Substitutional In on the Al site at the As-core 30° Shockley partial in aluminium arsenide [F-43m] (Burgers vector 1/6⟨112⟩, line along ⟨110⟩, glide plane (111), core structure: glide set, with its core atoms paired along the line, one defect per 16.1 Å of line) was studied in r2SCAN, where its shortest interatomic distance to In at the core in charge state 0 equals 2.59 Å, its Löwdin charge on In at the dislocation core in charge state 0 equals 0.30 e, its distance from the dislocation core center to the most stable site, q = 0 equals 3.3 Å and its percentage excess in Voronoi volume, in the pristine core, at its preferred site in charge state 0 equals 5.1 %.